DFT results

V5B6 in Cmmm, +2.4% biaxial strain in the (001) plane, other dimensions held by PET-OMAD-S (machine-learned potential) => energy relative to the unstrained structure 19.84 meV per atom, direction-averaged in-plane stress σ_ip (positive for tension) 14.82 GPa
Cd6SSeTe4 in P3m1 by MACE-MPA-0 (machine-learned potential) (remark: without LO-TO splitting) => top zone-centre optical mode 241 cm⁻¹
GdI3, sheet by HISS => EA 3.70 eV
Ti3Nb2V2N7 in R3m, under 5 GPa by GGA-PBEsol => DOS near E_F (about ±0.4 eV) 0.555 states/eV per atom
Ti2Ir3Ru3 in P-3m1 by GGA-PBEsol => average volume per atom 14.0 Å^3/atom
ZnCdSeTe in P3m1 by GGA-PBEsol (remark: doubtful) => n_avg (long-wavelength limit, mean over directions) 2.909
InGa2BSb4 in R3m by HSE => ΔE_f 0.07 eV atom⁻¹
NiSi2P3 in Cm by GGA-PBEsol => average volume per atom 17.1 Å^3/atom
WMoCr2C2 in Pm by GGA-PBEsol => Debye temperature Θ_D from the average sound velocity 594.2 K
Sr2MgH6 in P-3m1, uniaxially strained by +2% along [11-20] by DD-PBE0 => calculated minimum vertical band gap 4.407 eV
NaBe4P3 in R-3m by r²SCAN => CBM effective mass 0.35 mₑ
KCuC2N2 in R-3m by HSE => CBM effective mass 0.99 mₑ
Cd4GeSiO8 in P2/m by SevenNet-l3i5+D3(BJ) (machine-learned potential) => average volume per atom 11.4 Å^3/atom
Ga4TeSe3 in P63mc, uniaxially strained by +1.5% along [1-100] by optB88-vdW => calculated minimum vertical band gap 0.269 eV
InSc3N4 in R3m, ε_biax = +3.6% in the (0001) plane by GW (G₀W₀@r2SCAN) => calculated minimum vertical band gap 2.532 eV
La2Te2HF in P-6m2 by r²SCAN (remark: doubtful: two programs disagree under PBEsol) => m_h* (harmonic average over directions) 0.652 mₑ